Crystal	Symmetry	System	Method	Result
Sn2Cu3Mn3	P-6m2, #187	superlattice with a 1 + 1 repeat	MACE-MPA-0 (machine-learned potential)	mean atomic volume 15.0 Å³/atom
Ga4N2PAs	Pm, #6	-	PBEsol	near-Fermi-level density of states (DOS, window half-width ≈ 0.4 eV) 0.109 states/eV per atom
MnCuKS2	I-4m2, #119	-	PBEsol	calculated bandgap 0.16 eV
Y2Te2Se	-	sheet, two layers, turned 180°, Te over Y	r2SCAN+D3(BJ)-ATM	ionization potential (IP) 6.16 eV